At the PBE+U level, Al4 Eu1 Fe4 Ga4 [I4/mmm, tetragonal] shows a largest single-site spin moment (m_max) of 6.700 Bohr magnetons.